Task: estimate the r2SCAN result for HgGeO₃ in R3̄c, No. 167.
Answer: ΔHf -1.13 eV atom⁻¹

Task: estimate the LDA result for the (110) surface of AgIn2SbTe2 in Cmc21 (13.7 Å film).
Answer: IP 4.71 eV

Q: What does r2SCAN give for Sr₃Cr₂O₈ (100) in C2, No. 5 (4.3 Å thin film)?
A: The ⟨dNN⟩ is 1.888 Å, the slab thickness between the outermost nuclei is 4.263 Å and the minimum atomic pair distance r_min is 1.660 Å.

Q: What does r2SCAN give for substitutional Co on the Ni site (Co(Ni)) in epsilon-FeSi-type nickel monosilicide (25% Co doping)?
A: The density of electronic states g(E) within roughly 0.4 eV on either side of the Fermi level is 0.280 states/eV per atom.